Simulation summary

Ge2HfN4 (Pm) (biaxial ε∥ = +3%, (010) plane) was studied in PBE, where its computed smallest direct gap equals 1.210 eV.

RbMgF3 (Pm-3m) (using the CsMgF3 cell parameters) was studied in GW (G₀W₀@PBE), where its computed smallest direct gap equals 10.34 eV.

CdMgAsCl (P3m1) was studied in HSE06, where its computed smallest direct gap equals 0.356 eV.

Within HSE06+D3(BJ), ordered MgS0.5Te0.5 (P3m1) is found to have a computed smallest direct gap of 2.350 eV.

Ca2TiSiO6 (P4/mmm) (+1% strain along [110], no Poisson relaxation) was studied in LAK, where its computed smallest direct gap equals 3.058 eV.

Within r2SCAN, In2GaAlO6 (Cm) (+2% biaxial strain in the (001) plane) is found to have a computed smallest direct gap of 2.178 eV.

Within LDA, Na3SbS3 (R3c) is found to have a computed smallest direct gap of 2.501 eV.

Within PBE0, In2GaPSb2 (I-4m2) (+1% uniaxial deformation along [001]) is found to have a computed smallest direct gap of 0.964 eV.

Within WC, Sc5InN6 (P2/m) (biaxial ε∥ = +0.8%, (001) plane) is found to have a computed smallest direct gap of 0.406 eV.

Within HSE06, ordered Sn0.4Ge0.6Se (C2/m) (remark: doubtful: the gap is so narrow that the bands may be crossed or inverted) is found to have a computed smallest direct gap of 0.044 eV.

zinc-blende CdTe (F-43m) was studied in PBE, where its computed smallest direct gap equals 0.604 eV. Experiment gives it a band gap of 1.5 eV (bulk).

Within PBEsol+D3, Mg3H4O5 (P-3m1) is found to have a computed smallest direct gap of 3.985 eV.